DFT results

Compound; Case; Method; Remark; Result
Cu self-diffusion along the coincidence interface of Cu(111) with N-terminated TiN(111); 4:3 coincidence cell, rotation angle 30°, TiN strained by -2.4% and -2.4%; r²SCAN; "this method missed its lab check; an idealized interface; may depend on the cell's width"; "E_m(Cu_i) along [-101], self-interstitial 0.45 eV; E_m(Cu_i) along [1-21], self-interstitial 0.45 eV"
CoCp2 adsorbed on bare Cu2O(111); molecular adsorption, coverage 0.81 nm⁻²; rev-vdW-DF2//r2SCAN+rVV10; "not checked against measurements; partly dissociated, with a bond stretched by over 18%; a dense layer's value rather than a lone molecule's; the surface is metastable, as it has a lower form"; E_slab+ads − E_slab − E_ads,free -1.28 eV
one F atom on free-standing monolayer H-phase WSe2 with the closest cross-face pair of Se vacancies; -; r2SCAN+rVV10; barely checked against measurements; "BE at the most stable site (vs. gas-phase atom, positive if bound) 4.06 eV; adsorption energy referenced to ½ F2, at the deepest site -3.22 eV; ΔE_trap at the deepest site (relative to a pristine-sheet adatom, negative if trapped) -2.54 eV"
clean, symmetrically dimerized (2×1) diamond(100) surface; "surface C atom (bonded to 3 C, and to C of the adsorbate; 0.1 Å above the adsorbate-free surface's top heavy atom) beside intact adsorbed acetic acid, 0.99 nm⁻² coverage"; HSE06 ΔSCF on r2SCAN+rVV10 geometries; "a lower magnetic state wasn't used; at best metastable, as a reacted form is lower"; "C 1s binding energy (referenced to the vacuum level of the adsorbate-free surface, calibrated to one measured line) 290.44 eV; ΔBE(C 1s) vs. the substrate peak -0.56 eV"
a-Ga2O3; "O atom (neighbours Ga at 1.86 Å (which has 4 O), Ga at 1.91 Å (4 O), Ga at 2.06 Å (4 O); 5.71 Å from the defect) at an O vacancy holding one H (charge 0; as H on metal; the missing O was bonded to 3 Ga; nearest metals Ga at 1.5 Å, Ga at 2.0 Å, Ga at 3.0 Å, Ga at 3.2 Å and Ga at 3.3 Å)"; HSE06 on r2SCAN geometries; "a learned potential made the glass; this form is never the stable one in HSE06"; "N_s↑ − N_s↓ in the atom's PAW sphere 0.021 electrons; p contribution to the atom's net spin in its projector augmented-wave (PAW) sphere 0.062 electrons"
α-cristobalite SiO2(101) surface with 2.4 OSi(CH3)3 and 2.4 OH groups per nm²; "C atom (in a molecule with no bond to the surface; bonded to N and 2 C; C-N 1.35 Å, C-C 1.40 to 1.41 Å) of intact adsorbed benzotriazole, 0.61 nm⁻² coverage"; r2SCAN ΔSCF on r2SCAN+rVV10 geometries; "its lab check passed, but had no case like this; one of several forms of this termination"; C 1s binding energy (referenced to the vacuum level of the adsorbate-free surface, calibrated to one measured line) 290.99 eV
gaseous MoHBr(CO)5; -; ωB97X-D3(BJ); -; electric dipole moment 2.98 D
clean InAs(110) slab; "Si atom (in SiH3; bonded to 3 H, and to As of the surface) of the adsorbed product of the step SiH3(NiPr2) → SiH3* + NiPr2*, 0.64 nm⁻² coverage"; r2SCAN on r2SCAN+rVV10 geometries; the product may have lower forms; "ground-state partial charge on Si from Bader analysis 2.31 e; q_Bader(Si) with the core hole (hole charge included) 1.18 e; ΔN_Bader of the adsorbate (core-hole state minus ground state, overestimates charge transfer) 0.89"